First-principles data

| compound | space group | system | theory | magnetic moment [Bohr magnetons per atom] |
|---|---|---|---|---|
| FeZn | P4/mmm | (110) surface, 7.1 Å film | DFT-PBEsol | 1.1 |